Simulation summary

SnS2 (Fd-3m) was studied in PBEsol (remark: doubtful), where its static dielectric constant κ equals 13.7. In the lab, SnS2 (P-3m1) shows a static permittivity of 6.2 (along c, infrared reflectivity).
CsO3 (cesium ozonide) (P2_1/c, #14) was studied in LDA (remark: doubtful: it includes the strain energy of another functional's geometry), where its ΔHf equals -0.90 eV/atom.
Within r²SCAN, La replacing Sr in SrPdSb (I4_1md, #109) (1 in every 10 substituted) is found to have an electronic density of states near the Fermi level (within about 0.4 eV) of 0.413 states/eV per atom.
Within r²SCAN, a neutral Sn-site vacancy (site 1 of 2) in Pb4Sn3Te7 (P-1, #2) (periodic cell with 28 atoms) is found to have a calculated maximum bandgap in the neighbourhood of the Fermi energy of 0.669 eV and a calculated gap between the highest occupied and lowest unoccupied levels of 0.000 eV.